Calculated properties

1. PdSiS3 (space group C2/m): r2SCAN+rVV10 electron density of states mass 1.4 m_e, effective density of conduction states at 300 K 4.1e+19 per cm³, distance to the next conduction band 0.27 eV, hole mass 2.2 m_e, hole density of states mass 3.0 m_e, effective density of valence states at 300 K 1.3e+20 per cm³
2. CaMgCu$_4$ (space group F$\bar{4}$3m, no. 216): DFT-r2SCAN (remark: metallic, and in good metals electrons carry most of the heat) bulk over shear modulus 2.58, longitudinal sound speed 4.78 km/s, transverse sound speed 2.42 km/s, mean sound speed 2.71 km/s, Debye temperature 324 K, minimum lattice thermal conductivity 0.86 W/(m K)
3. LaNpCl$_6$ (space group P$\bar{6}$, no. 174): r2SCAN+U other spins edge below the valence band top 1.50 eV, other spins edge above the conduction band bottom 0.10 eV
4. Pt$_2$Cu$_3$Zn$_8$ (space group C2/m, no. 12): DFT-r2SCAN states at the Fermi level per eV per atom of its element (Pt 5d) 0.22, states at the Fermi level per eV per atom of its element (Cu 3d) 0.088, states at the Fermi level per eV per atom of its element (Zn 3d) 0.007
5. As$_3$Se$_2$ (space group R$\bar{3}$m, no. 166): r2SCAN+rVV10 electrons per atom (filled shells, As 4s) 1.8, band centre from the Fermi level (filled shells, As 4s) -10.55 eV, electrons per atom (filled shells, As 4p) 3.0, electrons per atom (filled shells, Se 4p) 4.3, band centre from the Fermi level (filled shells, Se 4p) -2.73 eV
6. Sr2TbPaO6 (space group P21/c): DFT-r2SCAN formation energy -3.6 eV per atom
7. fcc praseodymium: DFT-r2SCAN mean Bader charge (Pr) 0.03 e
8. TlBaIO6 (space group P-31c): DFT-r2SCAN calculated least direct gap 2.26 eV, calculated band gap with spin-orbit coupling 2.23 eV
9. VTe (vanadium monotelluride) (space group P4/nmm, no. 129): r2SCAN+rVV10 hole mass (in the ab plane) 0.61 m_e, hole mass (along c) 0.25 m_e
10. CaC6 (space group R-3m): DFT-r2SCAN interband ε2 (3 eV) 1.4, interband ε2 (5 eV) 2.0
11. Hf$_4$MoS (space group C2/m, no. 12): DFT-r2SCAN nearest neighbours (Hf–S) 2.47 Å, nearest neighbours (Hf–Mo) 2.75 Å
12. BaP2TeO8 (space group R32): DFT-r2SCAN nearest neighbours (P–O) 1.51 Å, nearest neighbours (Te–O) 2.18 Å, nearest neighbours (Ba–O) 2.88 Å